Calculated properties

Ba₂IrO₄ [I4/mmm], Si_O center (next to 1 Ir), 1 out of 20
functional: PBEsol
ΔE_sub: 6.3 eV

Sn₄AsSeS₂ [P2/m], Br_S center (site 1 of 2), 1 out of 8
functional: r2SCAN
ΔE_sub: -0.1 eV

Ag₃PS₄ [Pmn2₁], Bi_Ag center (site 1 of 2), 1 out of 12
functional: WC
remark: doubtful: it includes the strain energy of another functional's geometry
ΔE_sub: 0.5 eV

chalcopyrite AgAlTe₂, vanadium substituting for Ag, 1 out of 8
functional: MACE-MPA-0 (machine-learned potential)
ΔE_sub: 1.5 eV

LiScPdSn [F4̄3m], Pb_Sn center, 1 out of 8
functional: vdW-DF
remark: doubtful: it includes the strain energy of another functional's geometry
ΔE_sub: 0.7 eV

Zr₅InPb₃ [P6₃/mcm], Ge_In center, 1 out of 4
functional: r²SCAN+rVV10
remark: doubtful: it includes the strain energy of another functional's geometry
ΔE_sub: -1.4 eV

ScNi2P2 [P-3m1], Nb substituting for Sc, 1 in 6
functional: optPBE-vdW
remark: doubtful: it includes the strain energy of another functional's geometry
ΔE_sub: 1.2 eV

PoSbI [C2/m], Te_I center, 1 out of 12
functional: rVV10
ΔE_sub: 1.5 eV

Sr₃Mg₂In₉ [C2/m], Si_In center (8-fold site), 1 out of 18
functional: HSE06
ΔE_sub: 1.1 eV

stannite CuZn2InS4 [I-42m], Hg substituting for Zn, 1 in 8
functional: r2SCAN
ΔE_sub: 1.6 eV

6H-SiC [P6₃mc], Cr_Si center (site 3 of 3), 1 out of 24
functional: r2SCAN
ΔE_sub: 2.4 eV

1T-NbS₂, Zn_Nb center, 1 out of 9
functional: r²SCAN+D3(BJ)
ΔE_sub: 2.6 eV

YMnRuC₂ [I4̄m2], Mo_Ru center, 1 out of 5
functional: SOGGA
remark: doubtful: it includes the strain energy of another functional's geometry
ΔE_sub: 0.6 eV

CaBi2TiO6 [R3], Hf substituting for Bi (3-fold site), 1 in 6
functional: r²SCAN+rVV10
remark: doubtful: it includes the strain energy of another functional's geometry
ΔE_sub: -5.5 eV

RuRhCoAl₃ [P4mm], Ge_Al center (next to 4 Rh and 4 Ru), 1 out of 12
functional: PBEsol
ΔE_sub: 0.8 eV

LaYPd₆ [P4/mmm], Zr_Y center, 1 out of 4
functional: PBEsol
remark: doubtful
ΔE_sub: -0.1 eV

LaAl₃O₆ [C2/c], Hf_La center, 1 out of 4
functional: PBEsol
ΔE_sub: 3.2 eV

In4Ga3As7 [Cm], Hg substituting for In (site 3 of 4), 1 in 12
functional: HSE06
remark: doubtful
ΔE_sub: 1.5 eV

TaFeRhZn [F-43m], W substituting for Ta, 1 in 8
functional: r2SCAN
ΔE_sub: 1.5 eV

TiAl3-type Pd₃In, Ti_In center, 1 out of 8
functional: WC
remark: doubtful: it includes the strain energy of another functional's geometry
ΔE_sub: -0.6 eV

Ba₂PtPd₃Ga₄ [C222], Zn_Pd center (5-fold site), 1 out of 9
functional: PET-OMat-S (machine-learned potential)
ΔE_sub: 1.0 eV

Mn7Co [Fm-3m], Ni substituting for Co, 1 in 4
functional: PET-OMat-S (machine-learned potential)
ΔE_sub: 0.1 eV

fergusonite YNbO4 [C2/c], In substituting for Y, 1 in 4
functional: HSE06
remark: doubtful: it includes the strain energy of another functional's geometry
ΔE_sub: 6.5 eV

Nb5Si3 [P63/mcm], Rh substituting for Si, 1 in 12
functional: PBEsol
ΔE_sub: 1.2 eV